{"formula": "palladium (Pd)", "sg": "Fm-3m, no. 225", "case": "Ag on Pd's site at the 1/2⟨110⟩ edge dislocation, 1/2⟨110⟩(111) slip system, dislocation line along ⟨112⟩, one defect every 9.5 Å along the dislocation", "xc": "DFT (PBEsol)", "distance r from the core center, most stable site [Å]": 3.5}